- Ga$_{5}$Mg$_{2}$ (space group #12): r2SCAN meta-GGA Ga 4s projected DOS at the Fermi level (states/eV per Ga atom) 0.12, Ga 4p projected DOS at the Fermi level (states/eV per Ga atom) 0.28
- PtTa$_{8}$ (space group #69): r2SCAN meta-GGA Ta 5d projected DOS at the Fermi level (states/eV per Ta atom) 0.76, Pt 5d projected DOS at the Fermi level (states/eV per Pt atom) 0.30
- Ca3Pd5Al2 (space group P4/mbm): r2SCAN meta-GGA Ca 3d projected DOS at the Fermi level (states/eV per Ca atom) 0.33, Pd 4d projected DOS at the Fermi level (states/eV per Pd atom) 0.23, Al 3p projected DOS at the Fermi level (states/eV per Al atom) 0.61
- AsBCa$_{2}$Pd$_{6}$ (space group #59): r2SCAN meta-GGA Ca 3d projected DOS at the Fermi level (states/eV per Ca atom) 0.17, Pd 4d projected DOS at the Fermi level (states/eV per Pd atom) 0.21, B 2p projected DOS at the Fermi level (states/eV per B atom) 0.45, As 4s projected DOS at the Fermi level (states/eV per As atom) 0.020, As 4p projected DOS at the Fermi level (states/eV per As atom) 0.49
- In$_{3}$Ti$_{6}$Zn (space group #11): r2SCAN meta-GGA Ti 3d projected DOS at the Fermi level (states/eV per Ti atom) 0.59, Zn 3d projected DOS at the Fermi level (states/eV per Zn atom) 0.008, In 5s projected DOS at the Fermi level (states/eV per In atom) 0.011, In 5p projected DOS at the Fermi level (states/eV per In atom) 0.15
- AsOThTi (space group #129): r2SCAN meta-GGA Th 6d projected DOS at the Fermi level (states/eV per Th atom) 0.098, Th 5f projected DOS at the Fermi level (states/eV per Th atom) 0.086, Ti 3d projected DOS at the Fermi level (states/eV per Ti atom) 0.49, As 4s projected DOS at the Fermi level (states/eV per As atom) 0.001, As 4p projected DOS at the Fermi level (states/eV per As atom) 0.032, O 2p projected DOS at the Fermi level (states/eV per O atom) 0.007
- Ac$_{2}$CoFe$_{3}$Si$_{4}$ (space group #115): r2SCAN meta-GGA Ac 6d projected DOS at the Fermi level (states/eV per Ac atom) 0.40, Ac 5f projected DOS at the Fermi level (states/eV per Ac atom) 0.090, Fe 3d projected DOS at the Fermi level (states/eV per Fe atom) 0.83, Co 3d projected DOS at the Fermi level (states/eV per Co atom) 0.53, Si 3p projected DOS at the Fermi level (states/eV per Si atom) 0.17
- N$_{4}$Sc$_{4}$Ti (space group #87): r2SCAN meta-GGA Sc 3d projected DOS at the Fermi level (states/eV per Sc atom) 0.38, Ti 3d projected DOS at the Fermi level (states/eV per Ti atom) 1.24, N 2p projected DOS at the Fermi level (states/eV per N atom) 0.049
- ordered Hf$_{0.5}$Zr$_{0.5}$PtCuIn (space group #115): r2SCAN meta-GGA Hf 5d projected DOS at the Fermi level (states/eV per Hf atom) 0.65, Zr 4d projected DOS at the Fermi level (states/eV per Zr atom) 0.73, Pt 5d projected DOS at the Fermi level (states/eV per Pt atom) 0.18, Cu 3d projected DOS at the Fermi level (states/eV per Cu atom) 0.13, In 5s projected DOS at the Fermi level (states/eV per In atom) 0.012, In 5p projected DOS at the Fermi level (states/eV per In atom) 0.22
- Nb$_{6}$RhV (space group #139): r2SCAN meta-GGA Nb 4d projected DOS at the Fermi level (states/eV per Nb atom) 0.58, V 3d projected DOS at the Fermi level (states/eV per V atom) 1.12, Rh 4d projected DOS at the Fermi level (states/eV per Rh atom) 0.31
- NiSi$_{3}$Zr$_{3}$ (space group #12): r2SCAN meta-GGA Zr 4d projected DOS at the Fermi level (states/eV per Zr atom) 0.70, Ni 3d projected DOS at the Fermi level (states/eV per Ni atom) 0.45, Si 3p projected DOS at the Fermi level (states/eV per Si atom) 0.10
- MgAu7Al2 (space group I4/mmm): r2SCAN meta-GGA Au 5d projected DOS at the Fermi level (states/eV per Au atom) 0.074, Al 3p projected DOS at the Fermi level (states/eV per Al atom) 0.39
- AgBaTe$_{2}$ (space group #129): r2SCAN+rVV10 Ag 4d projected DOS at the Fermi level (states/eV per Ag atom) 0.001, Ba 5d projected DOS at the Fermi level (states/eV per Ba atom) 0.065, Te 5s projected DOS at the Fermi level (states/eV per Te atom) 0.008, Te 5p projected DOS at the Fermi level (states/eV per Te atom) 0.19
- CuNaSe$_{4}$U (space group #11): r2SCAN meta-GGA Cu 3d projected DOS at the Fermi level (states/eV per Cu atom) 0.093, U 6d projected DOS at the Fermi level (states/eV per U atom) 0.031, U 5f projected DOS at the Fermi level (states/eV per U atom) 0.46, Se 4p projected DOS at the Fermi level (states/eV per Se atom) 0.089
- PdPtZn (space group Cm): r2SCAN meta-GGA Pd 4d projected DOS at the Fermi level (states/eV per Pd atom) 0.43, Pt 5d projected DOS at the Fermi level (states/eV per Pt atom) 0.56, Zn 3d projected DOS at the Fermi level (states/eV per Zn atom) 0.010
- Sc$_{2}$Y$_{3}$ (space group #166): r2SCAN meta-GGA Y 4d projected DOS at the Fermi level (states/eV per Y atom) 0.93, Sc 3d projected DOS at the Fermi level (states/eV per Sc atom) 0.99
- CePd2Ge2 (space group I4/mmm, no. 139): r2SCAN meta-GGA Ce 5d projected DOS at the Fermi level (states/eV per Ce atom) 0.59, Ce 4f projected DOS at the Fermi level (states/eV per Ce atom) 0.74, Pd 4d projected DOS at the Fermi level (states/eV per Pd atom) 0.31, Ge 4s projected DOS at the Fermi level (states/eV per Ge atom) 0.046, Ge 4p projected DOS at the Fermi level (states/eV per Ge atom) 0.33
- PdPtZn$_{4}$ (space group #12): r2SCAN meta-GGA Pd 4d projected DOS at the Fermi level (states/eV per Pd atom) 0.15, Pt 5d projected DOS at the Fermi level (states/eV per Pt atom) 0.18, Zn 3d projected DOS at the Fermi level (states/eV per Zn atom) 0.007
- Ni3VS4 (space group P-43m): r2SCAN meta-GGA Ni 3d projected DOS at the Fermi level (states/eV per Ni atom) 0.55, V 3d projected DOS at the Fermi level (states/eV per V atom) 0.23, S 3p projected DOS at the Fermi level (states/eV per S atom) 0.11
- ScZr2Al (space group I4/mmm): r2SCAN meta-GGA Sc 3d projected DOS at the Fermi level (states/eV per Sc atom) 0.58, Zr 4d projected DOS at the Fermi level (states/eV per Zr atom) 1.05, Al 3p projected DOS at the Fermi level (states/eV per Al atom) 0.31
- Ge$_{3}$La$_{3}$Sc$_{2}$ (space group #193): r2SCAN meta-GGA La 5d projected DOS at the Fermi level (states/eV per La atom) 0.60, La 4f projected DOS at the Fermi level (states/eV per La atom) 0.052, Sc 3d projected DOS at the Fermi level (states/eV per Sc atom) 1.10, Ge 4s projected DOS at the Fermi level (states/eV per Ge atom) 0.006, Ge 4p projected DOS at the Fermi level (states/eV per Ge atom) 0.10
- Sc6MgRu5 (space group Immm): r2SCAN meta-GGA Sc 3d projected DOS at the Fermi level (states/eV per Sc atom) 0.52, Ru 4d projected DOS at the Fermi level (states/eV per Ru atom) 0.36
- Ba$_{2}$Ge$_{3}$Pt (space group #69): r2SCAN meta-GGA Ba 5d projected DOS at the Fermi level (states/eV per Ba atom) 0.46, Pt 5d projected DOS at the Fermi level (states/eV per Pt atom) 0.36, Ge 4s projected DOS at the Fermi level (states/eV per Ge atom) 0.014, Ge 4p projected DOS at the Fermi level (states/eV per Ge atom) 0.48
- Al$_{3}$PdTi$_{12}$ (space group #123): r2SCAN meta-GGA Ti 3d projected DOS at the Fermi level (states/eV per Ti atom) 1.10, Pd 4d projected DOS at the Fermi level (states/eV per Pd atom) 0.23, Al 3p projected DOS at the Fermi level (states/eV per Al atom) 0.14